Simulation summary

When C6H6INO [P21] is calculated with r²SCAN+D3(BJ), the hole mass (harmonic mean over directions) is 1.744 m_e, the shear modulus (Hill average) is 5.74 GPa, the Young's modulus (Hill average) is 14.90 GPa and the Poisson's ratio (Hill average) is 0.298.

We ran r2SCAN on CsCrTe2 [R3m] (+1% biaxial strain in the (0001) plane) and found that its hole mass (harmonic mean over directions) is 0.712 m_e, its largest spin moment on one atom is 3.431 μB, its energy relative to the unstrained cell is 1.333 meV/atom and its mean in-plane stress, positive in tension is 0.667 GPa.